DFT results

1. Nb3AlN (space group Cmcm), (1 3 1) surface plane: DFT-r2SCAN surface energy 2.20 J/m2